Calculated properties

Calculations on a vacancy of O next to a vacancy of Zr in HfZrO4 (space group Pc) (on the O site with 1 Hf + 2 Zr neighbours at a mean 2.11 Å, net spin 0 μB at charge -2 and 1 μB at charge -3) with HISS (remark: this method missed its lab check) yield a transition level above valence band (-2/-3) of 5.72 eV and a transition level below conduction band (-2/-3) of 0.78 eV.

Calculations on the silver interstitial in zircon (ZrSiO4) with DD-RSH-CAM (remark: a lower state may be missing; the carriers may be the host's own; less sure for a partly filled d or f shell; a charge may not be stable; this method missed its lab check) yield a transition level above valence band (+1/0) of 6.40 eV, a transition level below conduction band (+1/0) of 1.60 eV, a transition level above valence band (0/-1) of 6.62 eV and a transition level below conduction band (0/-1) of 1.37 eV.

Calculations on a gold-for-silicon substitution in Si2CN4 (space group Aea2) with G0W0@r2SCAN + r2SCAN relaxation energies (remark: spin-orbit coupling matters here, and is left out; less sure for a partly filled d or f shell; the host's gap may be too narrow; not converged with the cell's size; not checked against measurements) yield a transition level above valence band (0/-1) of 2.19 eV and a transition level above valence band (-1/-2) of 3.14 eV.

With G0W0@r2SCAN + r2SCAN relaxation energies, we obtain for the palladium interstitial in ScAl7N8 (space group Cm) (an ordered alloy) (remark: a lower state may be missing; less sure for a partly filled d or f shell; an unsure finite-size correction; the carriers may be the host's own; a charge may not be stable; the host's gap may be too narrow; not converged with the cell's size; not checked against measurements) a transition level above valence band (+4/+3) of 0.55 eV.

Calculations on the nitrogen interstitial in orthorhombic PbZrO3 with r2SCAN with HSE06 band edges (remark: a lower state may be missing; the host's gap is unsure) yield a transition level above valence band (+3/0) of 1.24 eV, a transition level below conduction band (+3/0) of 2.61 eV, a transition level above valence band (0/-1) of 1.71 eV and a transition level below conduction band (0/-1) of 2.15 eV.

Calculations on a complex of a gallium-site vacancy and the fluorine interstitial in GaN (net spin 1 μB at charge -1 and 0 μB at charge -2) with HSE06 yield a transition level above valence band (-1/-2) of 1.96 eV and a transition level below conduction band (-1/-2) of 1.25 eV.

Calculations on F_Se in free-standing puckered monolayer GeSe with HSE06 (remark: such values missed their lab check) yield a transition level above valence band (+1/0) of 0.82 eV, a transition level below conduction band (+1/0) of 1.08 eV and a transition level relative to the vacuum level (+1/0) of -4.29 eV.

Calculations on a complex of a sulfur-for-oxygen substitution and a titanium-for-hafnium substitution in monoclinic HfO2 (in its lowest form at each charge) with HSE06 (remark: its two charges lie on unlike sites or axes; not checked against measurements) yield a transition level above valence band (0/-1) of 3.84 eV, a pressure coefficient of the transition level's height above the valence band (0/-1) of -26 meV/GPa and a pressure coefficient of the transition level's depth below the conduction band (0/-1) of 27 meV/GPa.

With HSE06, we obtain for interstitial O in amorphous InGaZnO4 (cooled at 270 K/ps) (at a site where it rests at charge 0 as a peroxide ion, with O bonded to Zn at 2.00 Å, In at 2.09 Å, and O bonded to In at 2.12 Å, Zn at 2.27 Å, Zn at 2.32 Å) (remark: a learned potential made the glass; not checked against measurements, and a related check on crystals missed; one site in one model; includes a lasting rearrangement of the glass) a transition level above valence band (0/-2) of 0.97 eV.

With HSE06 + a hydrogenic model with r2SCAN's band mass, we obtain for a bromine-for-sulfur substitution in zincblende CdS (remark: this method missed its lab check) a transition level above valence band (+1/0) of 2.08 eV and a transition level below conduction band (+1/0) of 0.03 eV. As measured, CdS (P63mc) has a defect level below the conduction band of 32.5 meV (for Br, donor, S site) and a defect level below the conduction band of 32.5 meV (for Br, donor).

With HSE06, we obtain for the gold interstitial in rhombohedral YOF (space group R-3m) (remark: a lower state may be missing; spin-orbit coupling matters here, and is left out; less sure for a partly filled d or f shell; the host's gap may be too narrow; this method missed its lab check) a transition level above valence band (+3/+1) of 1.44 eV and a transition level below conduction band (+3/+1) of 5.19 eV.

Calculations on a complex of a carbon-for-oxygen substitution and a magnesium-for-aluminum substitution in alpha-Al2O3 (space group R-3c) (in its lowest form at each charge) with DD-r2SCAN (remark: its two charges lie on unlike sites or axes; not checked against measurements) yield a transition level above valence band (+1/0) of 4.24 eV, a pressure coefficient of the transition level's height above the valence band (+1/0) of 7 meV/GPa and a pressure coefficient of the transition level's depth below the conduction band (+1/0) of 43 meV/GPa.